At the r2SCAN+rVV10 level, MoI6 (molybdenum iodide) [No. 148] (at 8 GPa) shows a length of lattice vector a of 6.346 Å, a lattice constant c of 17.36 Å, a density of 7.053 g/cm^3, an average nearest-neighbor distance of 2.638 Å and an average I-site bond length (first coordination sphere) of 2.638 Å.
At the r²SCAN level, RbBrCl2 [No. 194] shows a length of lattice vector a of 5.357 Å, a lattice constant c of 14.56 Å, a density of 2.168 g/cm^3 and an average nearest-neighbor distance of 2.641 Å.
At the r²SCAN level, hexagonal diamond Si [P63/mmc] (-1.5% biaxial strain in the (0001) plane) shows a length of lattice vector a of 3.772 Å, a lattice constant c of 6.368 Å, a density of 2.378 g/cm^3, an average nearest-neighbor distance of 2.327 Å, a minimum first-shell distance around Si of 2.327 Å and a longest Si–X distance (X = first-shell neighbor) of 2.364 Å. As measured, unstrained Si (Fd-3m) has a density of 2.3 g/cm³ (298 K, rounded value). As measured, unstrained Si (Si(IV), hexagonal hP4, P63/mmc) has a = 3.8, c = 6.28 Å (293 K, metastable phase).
At the r²SCAN level, Ni3C [R-3c] (+2.4% biaxial strain in the (0001) plane) shows a length of lattice vector a of 4.660 Å, a lattice constant c of 12.50 Å, a density of 7.974 g/cm^3, an average nearest-neighbor distance of 1.877 Å, a minimum first-shell distance around Ni of 1.877 Å and a longest Ni–X distance (X = first-shell neighbor) of 1.877 Å. In the lab, unstrained Ni3C (R-3c) shows a = 4.553, c = 12.92 Å. In the lab, unstrained Ni3C (trigonal, R-3c) shows a density of 7.957 g/cm³.